## amorphous InGaZnO$_{4}$ generated with a cooling rate of 270 K/ps, In atom (with a share of the trapped electrons; neighbours O at 2.15, 2.20, 2.20, 2.21 and 2.56 Å; nearest metal In at 2.80 Å; 4.25 Å from the defect) at interstitial H (charge -1; as a hydroxyl; nearest metals Ga at 2.3 Å, Ga at 2.8 Å, In at 3.3 Å, In at 3.3 Å and In at 3.6 Å)
HSE06 on r2SCAN geometries results
remark: such values missed their lab check, which had only other elements; a learned potential made the glass; metals trap two of the electrons, and in HSE06 such forms are almost never as stable as charge +1; the sign means little, as η is near 1
indium-115 quadrupolar coupling C_Q: -114 MHz
quadrupolar asymmetry parameter η$_{Q}$: 0.94